Computed values

Calculations on the band of the antisymmetric Si-O stretch of O bonded to two Si (one mode per cell) at the reacting site after the step Si-O-H* + HfCl4 → Si-O-HfCl3* + HCl (earlier: SiCl4 binds at O-H and loses Cl as HCl, then H2O replaces the grafted group's Cl with OH, releasing HCl (three times)) on (101)-oriented alpha-cristobalite SiO2 with 4.9 Q3 Si-OH surface sites per nm² (cell area 1.6 nm²) with rev-vdW-DF2 (remark: the product may have lower forms) yield a mean length of the bonds involved in the stretch of 1.618 angstrom.